First-principles data

| Formula | Symmetry | Case | Method | Remark | Result |
|---|---|---|---|---|---|
| NaPO3NH3 | P63 | interstitial N, in equilibrium with the phases into which the crystal would decompose | r²SCAN with HSE06 band edges | - | E_f(q = +1, EF = E_VBM) 1.64 eV; E_f(q = 0, EF = E_VBM) 3.86 eV; E_f(q = -1, EF = E_VBM) 7.53 eV; E_f(q = -2, EF = E_VBM) 13.12 eV; E_f(q = -3, EF = E_VBM) 17.78 eV |
| Dy2 S4 Zn1 | Pnma | point defect V_Zn, at the allowed chemical potentials that minimize its formation energy | r²SCAN with HSE06 band edges | - | E_f(q = +4, EF = E_VBM) 0.55 eV; E_f(q = +3, EF = E_VBM) 0.70 eV; E_f(q = +2, EF = E_VBM) 0.89 eV; E_f(q = +1, EF = E_VBM) 1.84 eV; E_f(q = 0, EF = E_VBM) 2.41 eV; E_f(q = -1, EF = E_VBM) 2.98 eV |
| Cu1 Ge1 In1 Se4 | I-4 | point defect Cu_In, at the allowed chemical potentials that minimize its formation energy | r²SCAN+rVV10 with HSE06 band edges | further charges may be stable | E_f(q = -1, EF = E_VBM) 1.40 eV; E_f(q = -2, EF = E_VBM) 2.53 eV; E_f(q = -3, EF = E_VBM) 4.97 eV; E_f(q = -4, EF = E_VBM) 6.74 eV |
| delafossite copper indium oxide | R-3m | point defect Sn_In, at the allowed chemical potentials that minimize its formation energy | r²SCAN with HSE06 band edges | - | E_f(q = +1, EF = E_VBM) -0.45 eV; E_f(q = 0, EF = E_VBM) 1.14 eV |